Computed values

NbCu3 (I4/mmm) by DFT-PBEsol -> DOS within ~0.2 eV of E_F 0.362 states/eV per atom, Fermi velocity averaged over the Fermi surface 4.110 10⁵ m/s